Calculated properties

When a lone indium adatom on monolayer WSe₂ is calculated with transition-state theory on rev-vdW-DF2 with r2SCAN+rVV10's prefactor (remark: the same calculation in r2SCAN+rVV10 missed its lab check on barriers), the k_hop per path along the easiest direction (T = 25 °C) is 3.6e+10 s⁻¹.

When the reaction O-H* + ZrCp(NMe2)3 → O-Zr(C5H5)(NMe2)2* + HNMe2 (first ligand exchange) on hydroxylated m-HfO₂(-111) (2.3 terminal OH, 2.3 bridging OH and 2.3 H₂O per nm²) (lateral cell area of 1.31 nm²) is calculated with r2SCAN+rVV10 (remark: not checked against measurements; includes a rearrangement after desorption), the energy cost of desorbing the gaseous product from the surface is -0.35 eV.

We ran binary-encounter-Bethe (BEB) theory on G0W0 levels//ωB97X-D3(BJ) on gaseous TeMe(NiPr2) (name: (diisopropylamido)(methyl)tellurium) (remark: this method missed its lab check) and found that its peak electron-impact TICS is 29.6 Å².

We ran r²SCAN on substitutional magnesium on an tantalum site in a-Ir₄₅Ta₅₅ (avg. over sites) (remark: a learned potential made the glass) and found that its atoms-in-molecules (AIM) charge on Mg is 1.58 e, its Bader region volume of the Mg atom is 4.8 Å3, its Mg magmom is 0 μB and its d_min(Mg–X), X = any neighbouring atom is 2.59 Å.

When O vacancy with added F near the amorphous HfO₂/amorphous In₃GaZn₂O₈ interface (within non-crystalline In₃GaZn₂O₈, 0.5 Å from interface no. 2) is calculated with r²SCAN (remark: one site in one model; the defect moves or rebonds away from this site; a lower structure may be missing; not checked against measurements), the F dissociation energy to interstitial F 5.4 Å into a-In₃GaZn₂O₈, E_F at the VBM of a-In₃GaZn₂O₈ is 1.34 eV.

When amorphous indium gallium oxide (In:Ga = 1:2 in atomic ratio) with interstitial chlorine (where the charge -1 state is a chloride ion with Cl bound to one In at 2.50 Å and another at 2.77 Å, Fermi energy at the conduction band edge, relative to half a Cl₂ molecule) is calculated with HSE06 (relaxed in HSE06) (remark: a learned potential made the glass; not checked against measurements; one site in one model; includes a lasting rearrangement of the glass), the E_f (q = -1) is -0.47 eV.

When one impact of a neutral 50 eV Ar atom on Cu(111) with 9.1 nm⁻² of Cl added to the clean surface (impinging along the normal, aimed 0.1 Å from the highest Cu, with the line 1.83 Å from an Cl atom 1.6 Å over the top and 1.97 Å from an Cl atom 1.6 Å over the top, surface at 0 K) is calculated with PBEsol molecular dynamics (remark: not checked against measurements; one trajectory, not a mean), the reflected Ar kinetic energy is 1.68 eV and the fraction of incident energy retained by the reflected Ar is 3.4 %.

We ran B3LYP-D4/C-PCM on the aqueous cleavage of the Si-O bond of SiF-O at a corner of the cube Si8O12, whose other corners bear H (a cluster model of SiO2) by water (associative pathway in pure water, 3 extra explicit H2O) (remark: this method missed its lab check) and found that its Gibbs energy change at 25 °C on going from the structure at the foot of the ωB97M-V barrier to the one at its top is 66.8 kJ mol⁻¹.

When C(N)-V(N) in boron nitride in F-43m (charge +1, spin 1/2, about Cs symmetry, nucleus: B with 3 N at 1.57 Å and 1 C at 1.62 Å, 5.28 Å from the atom with the most spin) is calculated with r2SCAN on HSE06 geometries, the C_Q(¹¹B) is -0.85 MHz and the Voronoi atomic spin population ρ is 0.017 electrons.

When a Ga atom (bonded to 4 O; 3.70 Å from the defect) at an O vacancy holding one H (charge -1; as H on metal; the missing O was bonded to 1 In, 1 Ga and 1 Zn; nearest metals In at 1.6 Å, Zn at 1.9 Å, Ga at 2.1 Å, Ga at 3.1 Å and Ga at 3.3 Å) in In-Ga-Zn oxide (amorphous, 1:2:1 metal atomic ratio) is calculated with r²SCAN (remark: such values missed their lab check; a learned potential made the glass; it may ionize in a larger cell; metals trap two of the electrons, and in HSE06 such forms are almost never as stable as charge +1; includes a lasting rearrangement of the glass), the ⁷¹Ga quadrupolar coupling constant C_Q is 15.2 MHz and the EFG tensor asymmetry is 0.84.

We ran r²SCAN on a Ga atom (bonded to 4 O; 3.56 Å from the defect) at an O vacancy (charge +2; the missing O was bonded to 2 Ga and 1 Zn; nearest metals Zn at 2.2 Å, Ga at 2.7 Å, Ga at 3.3 Å, Ga at 3.5 Å and Zn at 3.5 Å) in amorphous Ga-Zn oxide (Ga:Zn = 2:1) (remark: not checked against measurements; a learned potential made the glass; without the cell's charged background, about 0.2 eV higher per unit of positive charge; with the core hole its sign may differ) and found that its initial-state Ga 1s core-level binding energy shift relative to the Ga average in the defect-free film is 0.54 eV and its initial-state Ga 1s core-level binding energy shift relative to the same atom in the defect-free structure is 0.17 eV.

When the reaction HCl(g) → HCl(surface, split or whole) on GaN(10-10) passivated by one OH on each outermost Ga and one H on each outermost N, with 4.1 HCl per nm² adsorbed (A = 0.99 nm² per surface cell) is calculated with RPBE//r2SCAN+rVV10 (remark: not checked against measurements; a rebuilt layer, which a real surface needn't reach), the average reaction energy from zero to this coverage is -0.67 eV and the mean energy change of the reaction on going from 2.0 nm⁻² to this coverage is -0.75 eV.

When an O atom (in C2H7O3Sn; bonded to C and Sn) of the adsorbed product of the step O-Sn(OMe)3* + H2O → O-Sn(OH)(OMe)2* + MeOH (earlier: Sn(OMe)4 monomer binds at O-H and loses OMe as MeOH) on hydroxylated wz-ZnO(0001) (5.6 μ-OH nm⁻²) (at a coverage of 0.92/nm²) is calculated with r2SCAN on r2SCAN+rVV10 geometries (remark: the slab has an unscreened polarization field; the product may have lower forms), the Bader charge on O in the ground state is -1.22 e, the Bader charge of O with the core hole (hole charge included) is -0.71 e and the adsorbate Bader electron gain in the core-hole state (overstates charge transfer) is 0.23.

We ran r²SCAN on an O atom (bonded to 2 In and 2 Ga; 3.56 Å from the defect) at an O vacancy holding one H (charge -1; as H on metal; the missing O was bonded to 3 In and 1 Ga; nearest metals Ga at 1.7 Å, In at 2.0 Å, In at 2.4 Å, In at 2.7 Å and In at 2.9 Å) in a-In-Ga-O (cation ratio In:Ga = 1:1) (remark: not checked against measurements; a learned potential made the glass; the structure isn't a minimum in HSE06; it may ionize in a larger cell; metals trap two of the electrons, and in HSE06 such forms are almost never as stable as charge +1; without the cell's charged background, about 0.2 eV higher per unit of positive charge; with the core hole its sign may differ) and found that its initial-state O 1s core-level binding energy shift relative to the O average in the defect-free film is -0.22 eV and its initial-state O 1s core-level binding energy shift relative to the same atom in the defect-free structure is -0.05 eV.

When the etch step (*O)SiF2(CH3) + HF(g) + NH3(g) → *OH + NH3(g) + SiF3(CH3)(g) (HF breaking the last Si-O back bond, with NH3 as the proton's relay) on α-cristobalite SiO2(101) with 4.9 single silanols per nm² (1.63 nm² cell) is calculated with HSE06-D3(BJ)//r2SCAN+rVV10 with a ωB97M-V cluster correction (remark: not checked against measurements; a proton is already shared or passed in the adsorbed state), the coadsorption energy E_coads of both reactant molecules (negative = bound) is -1.61 eV.

We ran RPBE//rev-vdW-DF2 on the reaction Rh(PF3)* → Rh* + PF3* on Al/Rh-terminated RhAl(110) precovered with 11.9 Al per nm² (1.01 nm² cell) (remark: this method puts whole depositions too far uphill) and found that its reaction energy with each species adsorbed separately is 0.50 eV.